| crystal | system | functional | remark | Et − Ev (+2/+1), a-InGaZnO4 [eV] | Et − Ev (+2/0), a-InGaZnO4 [eV] |
|---|---|---|---|---|---|
| V_O defect in the interface region of a-SiO2 on a-InGaZnO4 | d = 0.7 Å from interface 2 into a-InGaZnO4, first shell 1 In / 1 Si / 1 Zn | HISS | one site in one model; one charge is only metastable; the glass itself may hold the carrier; a lower structure may be missing; the same calculation in HSE06 missed its lab check | 4.19 | 3.94 |